formula, case, theory, remark, "layer-projected DOS at the Fermi energy, cation layer 7 [per eV per cation]", "layer-projected DOS at the Fermi energy, cation layer 8 [per eV per cation]", "layer-projected DOS at the Fermi energy, cation layer 9 [per eV per cation]", "layer-projected DOS at the Fermi energy, cation layer 10 [per eV per cation]", "layer-projected DOS at the Fermi energy, cation layer 11 [per eV per cation]", "layer-projected DOS at the Fermi energy, cation layer 12 [per eV per cation]"
metal-ferroelectric-metal stack of (001)-oriented P4mm PbTiO3 and Cr(001) electrodes at zero bias, "16 cation planes thick, ending in TiO2 below and PbO above, bcc Cr strained to fit the film, abrupt single-domain model, polarized away from the top interface, planes counted from the interface that the polarization points away from", r2SCAN+rVV10, not checked against measurements, 0.0027, 0.23, 0.0030, 0.29, 0.0043, 0.43